Calculated properties

r²SCAN gives a silicon vacancy (V_Si) in the vicinity of the Si(111)-SiO₂ interface (0.7 Å into the Si from interface 2, at a site bonded to 1 O + 3 Si) (remark: one site in one model; one charge is only metastable; the same calculation in HSE06 missed its lab check) an Et − Ev (-1/-2), Si of 1.11 eV.
TASK gives interstitial oxygen near the interfaces of a HfO₂/SiO₂ bilayer dielectric on Si(110) (0.0 Å inside amorphous SiO₂ from interface 1 between SiO₂ and the upper (110) surface of Si, coordinated by 2 Si (q = +2) or 2 Si (q = 0)) (remark: one site in one model; one charge is only metastable; its rebonding leaves an atom further out short of a bond; a charge may be bound only by the small cell; the same calculation in HSE06 missed its lab check) an Et − Ev (+2/0), Si of -0.99 eV.
HSE06 gives Si-site P complexed with H in the vicinity of the Si(001)–HfO₂ interface (distance from interface 1 0.4 Å, within Si, upper (001) face adjoining HfO₂) (remark: one site in one model; the passivant doesn't stay bonded at the defect; includes a wider rearrangement of the stack; this method missed its lab check) an Et − Ev (+2/0), Si of 0.39 eV.